Simulation summary

Within GFN1-xTB (tight binding), trigonal ordered Si2Ge0.5Sn0.5C (space group P3m1, no. 156) is found to have an elastic constant C33 of 189.6 GPa, an elastic constant C44 of 33.40 GPa, a highest zone-centre vibration of the computed cell of 754.5 cm⁻¹ and an energy of mixing from Si4Ge3Sn and Si4C3Sn in the P3m1 structure of 91.35 meV/atom. Within PBE, TaSiC2 (space group P63mc) is found to have an elastic constant C33 of 396.2 GPa and an elastic constant C44 of 58.07 GPa. tetragonal RuTiO4 (space group P-42_1m, no. 113) was studied in PBE, where its elastic constant C33 equals 311.0 GPa, its elastic constant C44 equals 108.6 GPa and its Poisson's ratio (Hill average) equals 0.324. Within PBE, rhombohedral AlInO3 (space group R3m, no. 160) is found to have an elastic constant C33 of 301.5 GPa, an elastic constant C44 of 100.9 GPa, a Poisson's ratio (Hill average) of 0.296, a longitudinal speed of sound in a polycrystal of 7.269 km/s, a transverse speed of sound in a polycrystal of 3.911 km/s and an elastic Debye temperature of 580.3 K. Within PBE, tetragonal NiRuSi4 (space group P4/mmm, no. 123) is found to have an elastic constant C33 of 207.3 GPa, an elastic constant C44 of 64.57 GPa, a Poisson's ratio (Hill average) of 0.374, a longitudinal speed of sound in a polycrystal of 6.368 km/s, a transverse speed of sound in a polycrystal of 2.859 km/s and an elastic Debye temperature of 395.8 K. rhombohedral CdAsSe3 (space group R-3, no. 148) was studied in r2SCAN+D3(BJ), where its elastic constant C33 equals 29.70 GPa, its elastic constant C44 equals 8.93 GPa and its Poisson's ratio (Hill average) equals 0.262. Within PBEsol, tetragonal MoW2Si6 (space group I4/mmm, no. 139) is found to have an elastic constant C33 of 549.5 GPa, an elastic constant C44 of 209.5 GPa, a Poisson's ratio (Hill average) of 0.165, a longitudinal speed of sound in a polycrystal of 7.497 km/s, a transverse speed of sound in a polycrystal of 4.747 km/s and an elastic Debye temperature of 655.4 K. hexagonal Mo2WC3 (space group P-6m2, no. 187) was studied in LDA, where its elastic constant C33 equals 953.8 GPa and its elastic constant C44 equals 298.4 GPa. Within PBE, tetragonal ordered Ta0.75Nb0.25C (space group P4/mmm, no. 123) is found to have an elastic constant C33 of 733.3 GPa and an elastic constant C44 of 184.5 GPa. tetragonal Ti2HfN3 (space group I4/mmm, no. 139) was studied in PBEsol, where its elastic constant C33 equals 582.3 GPa, its elastic constant C44 equals 144.2 GPa, its Poisson's ratio (Hill average) equals 0.237, its longitudinal speed of sound in a polycrystal equals 7.819 km/s, its transverse speed of sound in a polycrystal equals 4.590 km/s and its elastic Debye temperature equals 700.3 K. Cu2InAlO4 (space group P-3m1) was studied in PBEsol, where its elastic constant C33 equals 451.4 GPa and its elastic constant C44 equals 25.81 GPa. Ge4TeSe3 (space group R3m) was studied in PBE, where its elastic constant C33 equals 32.78 GPa, its elastic constant C44 equals 24.93 GPa, its Poisson's ratio (Hill average) equals 0.241, its longitudinal speed of sound in a polycrystal equals 3.397 km/s, its transverse speed of sound in a polycrystal equals 1.983 km/s and its elastic Debye temperature equals 223.7 K. Within PBEsol, rhombohedral ordered In0.2Ga0.4Al0.4As (space group R3m, no. 160) is found to have an elastic constant C33 of 132.1 GPa, an elastic constant C44 of 32.39 GPa, a Poisson's ratio (Hill average) of 0.263, a Vickers hardness (empirical estimate) of 5.583 GPa, a longitudinal speed of sound in a polycrystal of 4.927 km/s and a transverse speed of sound in a polycrystal of 2.796 km/s. Within PBE, rhombohedral Ca2F3Cl (space group R3m, no. 160) is found to have an elastic constant C33 of 54.33 GPa and an elastic constant C44 of 17.54 GPa. trigonal Sn4Cu3Au (space group P-3m1, no. 164) was studied in PBEsol, where its elastic constant C33 equals 176.3 GPa and its elastic constant C44 equals 51.70 GPa. rhombohedral Cs2HF (space group R-3m, no. 166) was studied in PBE (remark: doubtful), where its elastic constant C33 equals 23.26 GPa, its elastic constant C44 equals 9.33 GPa, its Poisson's ratio (Hill average) equals 0.257, its longitudinal speed of sound in a polycrystal equals 2.525 km/s, its transverse speed of sound in a polycrystal equals 1.443 km/s and its elastic Debye temperature equals 152.7 K. TaNbC (space group P3m1) was studied in PBEsol, where its elastic constant C33 equals 484.4 GPa, its elastic constant C44 equals 107.5 GPa and its Poisson's ratio (Hill average) equals 0.284. Within PBEsol, hexagonal ordered Ta0.5Nb0.5N (space group P-6m2, no. 187) is found to have an elastic constant C33 of 837.0 GPa and an elastic constant C44 of 246.1 GPa. As measured, MgTiO3 (ilmenite structure, R-3) has a longitudinal speed of sound of 8.38 km/s (polycrystal) and a transverse speed of sound of 4.49 km/s (polycrystal). Within PBEsol, lithium niobate-type magnesium titanate is found to have an elastic constant C33 of 266.6 GPa, an elastic constant C44 of 74.50 GPa, a highest zone-centre vibration of the computed cell of 780.4 cm⁻¹, a Poisson's ratio (Hill average) of 0.289, a longitudinal speed of sound in a polycrystal of 8.533 km/s and a transverse speed of sound in a polycrystal of 4.648 km/s. rhombohedral ordered InP0.5As0.25Sb0.25 (space group R3m, no. 160) was studied in PBE, where its elastic constant C33 equals 95.03 GPa, its elastic constant C44 equals 21.91 GPa, its Poisson's ratio (Hill average) equals 0.287 and its Vickers hardness (empirical estimate) equals 3.658 GPa. Within PBEsol, rhombohedral SnTiBiNaO6 (space group R3, no. 146) is found to have an elastic constant C33 of 196.3 GPa, an elastic constant C44 of 70.55 GPa, a highest zone-centre vibration of the computed cell of 748.9 cm⁻¹, an energy of mixing from NaBiTi2O6 and NaBiSn2O6 in the R3 structure of 15.07 meV/atom, a Poisson's ratio (Hill average) of 0.293 and a longitudinal speed of sound in a polycrystal of 5.894 km/s. Within LDA, trigonal Ni2PdPtSi2 (space group P3m1, no. 156) is found to have an elastic constant C33 of 149.6 GPa, an elastic constant C44 of 57.64 GPa, a Poisson's ratio (Hill average) of 0.364, a longitudinal speed of sound in a polycrystal of 4.843 km/s, a transverse speed of sound in a polycrystal of 2.237 km/s and an elastic Debye temperature of 320.9 K. Within PBE, hexagonal ordered Ta0.5Nb0.5C (space group P-6m2, no. 187) is found to have an elastic constant C33 of 706.1 GPa, an elastic constant C44 of 57.42 GPa and a Poisson's ratio (Hill average) of 0.317. tetragonal ordered Mg0.8Zn0.2O (space group I4/m, no. 87) was studied in PBEsol, where its elastic constant C33 equals 288.9 GPa, its elastic constant C44 equals 131.9 GPa, its Poisson's ratio (Hill average) equals 0.222, its longitudinal speed of sound in a polycrystal equals 8.605 km/s, its transverse speed of sound in a polycrystal equals 5.143 km/s and its elastic Debye temperature equals 802.6 K. Within PBE+D3(BJ), rhombohedral NiClI (space group R3m, no. 160) is found to have an elastic constant C33 of 31.12 GPa, an elastic constant C44 of 6.85 GPa and a Poisson's ratio (Hill average) of 0.270. Within PBEsol, trigonal Y3Si2I (space group P-3m1, no. 164) is found to have an elastic constant C33 of 77.32 GPa and an elastic constant C44 of 39.78 GPa. Within PBE, trigonal GeSi4C (space group P3m1, no. 156) is found to have an elastic constant C33 of 237.8 GPa, an elastic constant C44 of 63.28 GPa, a Poisson's ratio (Hill average) of 0.216, a Vickers hardness (empirical estimate) of 10.29 GPa, a longitudinal speed of sound in a polycrystal of 7.811 km/s and a transverse speed of sound in a polycrystal of 4.702 km/s. trigonal NbYBe2Si2 (space group P-3m1, no. 164) was studied in PBE, where its elastic constant C33 equals 202.3 GPa and its elastic constant C44 equals 118.9 GPa. Within PBE, hexagonal InNbScC (space group P6_3mc, no. 186) is found to have an elastic constant C33 of 224.0 GPa, an elastic constant C44 of 75.63 GPa, a Poisson's ratio (Hill average) of 0.209, a longitudinal speed of sound in a polycrystal of 6.014 km/s, a transverse speed of sound in a polycrystal of 3.647 km/s and an elastic Debye temperature of 466.9 K.